r2SCAN predicts that a C dangling bond with three Si neighbors and an added F atom near the 4H-SiC(11$\bar{2}$0)/SiO$_2$ interface (d = 0.9 Å into 4H-SiC from interface 2) (remark: one site in one model; the site was built around H, so may be tight; a lower structure may be missing; the passivant doesn't stay bonded at the defect; the defect moves or rebonds away from this site; its rebonding leaves an atom further out short of a bond; its depth differs with its charge; not checked against measurements) has a F binding energy, interstitial reference 5.7 Å into the 4H-SiC (positive = bound), n-type limit with E$_F$ at the 4H-SiC CBM of 2.47 eV. HSE06 predicts that an O vacancy with added OH near the interface of SiO2 on Si0.75Ge0.25(001) strained to Si (in the Si$_{0.75}$Ge$_{0.25}$, 0.3 Å away from interface 1) (remark: one site in one model; a lower structure may be missing; not checked against measurements) has a binding energy of OH (positive for bound) referenced to the free OH radical, E$_F$ at the valence-band maximum of Si$_{0.75}$Ge$_{0.25}$ of 4.57 eV, a binding energy (positive if bound) relative to a free OH radical, Fermi level at mid-gap of Si$_{0.75}$Ge$_{0.25}$ of 4.11 eV and a ΔE$_b$ (positive if bound) relative to a free OH radical for E$_F$ = E$_{CBM}$(Si$_{0.75}$Ge$_{0.25}$) of 3.65 eV. harmonic transition-state theory on optB88-vdW//rev-vdW-DF2 predicts that the reaction Ru(tmm)(CO)3* → Ru(tmm)(CO)2* + CO* on Ru(10-15) precovered with 8.9 NH per nm² (1.69 nm² cell, tmm: trimethylenemethane) (remark: the same calculation in rev-vdW-DF2 missed its lab check on clean surfaces' barriers; may be too fast, as any rise to the separated fragments isn't counted) has a log10(k$_f$/s⁻¹) at 200 °C of 10.8, a log10(k$_f$/s⁻¹) at 300 °C of 11.2, a log10(k$_f$/s⁻¹) at 400 °C of 11.4 and a log10 of the reactive sticking probability at 300 °C, assuming no blocking by the layer of 0.0. RPBE//rev-vdW-DF2 predicts that the NiSi(010) surface step HN(CH$_3$)$_2$(ad) → N(CH$_3$)$_2$(ad) + H(ad) (Ni/Si-terminated, cell edges b < a < c) has an activation energy from the adsorbed reactant of 0.69 eV and a saddle-point energy with respect to the gaseous reactant of 0.14 eV. DD-RSH-CAM gives a palladium substitutional on aluminum in ordered In$_{0.125}$Al$_{0.875}$N (space group No. 8) (ordered compound, not a random alloy, Wyckoff site 2a, 4 × N at d$_{avg}$ = 1.91 Å) a nearest-neighbour distance d$_{NN}$ of Pd (neighbour: N), charge +2 of 1.97 angstrom, a displacement of Pd from the lattice site in charge state +2 of 0.03 angstrom, a nearest-neighbour distance d$_{NN}$ of Pd (neighbour: N), charge +1 of 1.98 angstrom, a displacement of Pd from the lattice site in charge state +1 of 0.02 angstrom, a nearest-neighbour distance d$_{NN}$ of Pd (neighbour: N), charge 0 of 2.08 angstrom and a displacement of Pd from the lattice site in charge state 0 of 0.03 angstrom. r2SCAN+rVV10 gives MoO$_2$Cl$_2$ on GaAs(100)-(2×2) whose outermost layer consists of As-S pairs (adsorbed without dissociation, 0.78/nm²) a Bader net charge on the adsorbed molecule or its fragments of -0.33 e and a vacuum energy level shift on adsorption of 0.81 eV. RPBE//r2SCAN+rVV10 gives the reaction Al* + 3 F* + 2 Hhfac(g) → Al vacancy + AlF(hfac)2(g) + 2 HF(g) at a top Al atom (originally bonded to 6 F) on α-AlF$_3$(01$\bar{1}$2), six-coordinated site (1.92 nm² supercell) (remark: r2SCAN+rVV10 missed its lab check on which materials etch) an overall ΔE per removed atom of 2.86 eV. HISS + one-dimensional multiphonon theory with HSE06 coupling predicts that a calcium substitutional on yttrium in bixbyite Y$_2$O$_3$ (Y site type: 6 × O at mean 2.28 Å, spin polarization 1 μB at q = 0 and 0 μB at q = -1) (remark: the same atoms are lower as another defect; the host also self-traps holes; from an extrapolated curve; near or past the s-wave limit, so it only shows fast capture; such values missed their lab check badly, and real capture can be far faster) has a direct nonradiative multiphonon hole capture cross section at T = 300 K, initial charge state -1 of 2e-13 cm². PBEsol gives C at the coincidence interface of Cu(111) with Si-terminated 3C-SiC(111) (one solute atom per 0.72 nm², matched at 13:9 surface cells, rotated by 13.9°, SiC strained by -1.4% and -1.4%) (remark: the same calculation in r2SCAN missed its lab check; an idealized interface, with no sites tried inside the SiC; the conductor would break within itself first) a Δ(2γ_int) per solute atom in the Rice-Wang model, solute on the Cu fracture surface (negative = embrittling) of -0.01 eV. r2SCAN gives a pair made of a fluorine substitutional on oxygen and a zirconium substitutional on scandium in cubic Sc$_2$O$_3$ (energetically preferred configuration in each charge state) (remark: not checked against measurements) a lowest eigenvalue of the elastic dipole tensor in charge state 0 (positive for lattice expansion) of 6.3 eV, a P$_2$ (q = 0), elastic dipole tensor eigenvalue with P$_1$ ≤ P$_2$ ≤ P$_3$ (positive for expansion) of 8.6 eV and a largest principal value of the elastic dipole tensor in charge state 0 (positive for lattice expansion) of 9.5 eV. r2SCAN on HSE06 geometries gives a palladium substitutional on silicon in beta-Si$_3$N$_4$ (space group No. 176) (charge -3, spin 1/2, about C1 symmetry, nucleus: N with 3 Si at 1.72 to 1.80 Å, 3.03 Å from the atom with the most spin) (remark: in a test radical the isotropic part was over 25% off the all-electron value) a ¹⁴N Fermi contact hyperfine constant of 3.67 MHz and a ¹⁴N dipolar HFCC A$_{dip}$ (A∥ = A$_{iso}$ + 2A_dip) of 0.47 MHz. r2SCAN+rVV10//rev-vdW-DF2 predicts that the reaction N2O* → NO* + N* on Ir(111) precovered with 2.9 PF3 per nm² (1.03 nm² cell) (remark: not checked against measurements) has a reaction energy with each species adsorbed separately of -1.20 eV. PBE0-D3(BJ)/SMD//B3LYP-D4 with no outer waters gives the aqueous conversion of [Y(C6H4O7)(H2O)5]⁻ (dodecahedral, singlet, ligand bound by 1 alcohol O and 2 carboxyl O) to [Y(C6H5O7)(OH)(H2O)3]⁻ (capped trigonal prismatic, singlet, ligand bound by 1 alcohol OH and 2 carboxyl O, protonated at coordinated alcohol O) (balanced by liquid water; ligand, in any protonation state: citrate) (remark: not checked against measurements) a ΔG⦵ at 25 °C of -9.8 kJ/mol. r2SCAN+rVV10 predicts that wz-GaN:Be,Ge with 16.7% Be and 16.7% Ge as percentages of all cation sites (zero external stress, random alloy modelled by one Ga$_{32}$Be$_8$Ge$_8$N$_{48}$ SQS, no domain walls) (remark: not checked against measurements) has an elastic constant C$_{11}$ of 367 GPa, an elastic constant C$_{12}$ of 126 GPa, an elastic constant C$_{13}$ of 92 GPa, an elastic constant C$_{33}$ of 404 GPa and an elastic constant C$_{44}$ of 103 GPa. HSE06 predicts that tetragonal (P42/nmc) ZrO2 with Mg on 6.25% of the cation sites and W on 6.25% of the cation sites (stress-free, one quasi-random Zr28Mg2W2O64 cell) (remark: not checked against measurements; the tetragonal cell is distorted, and is tetragonal only on average) has a one third of the trace of the optical dielectric tensor of 4.63. rev-vdW-DF2 gives an ordered monolayer of the silanetriol C11H27NO3Si (O-H* + R-Si(OH)3 → O-Si(OH)2R* + H2O, R = 11-aminoundecyl) on α-quartz SiO2(0001) with 9.7 geminal silanols per nm² (4.87 molecules per nm², 1 per cell) (remark: the silanes aren't cross-linked; includes a rearrangement of the surface) a tail gauche bond count of 0 per cell, an average number of molecule–surface bonds of 1 per molecule and a distance from the adsorbed molecule's Si to the surface O it is bonded to of 1.63 angstrom.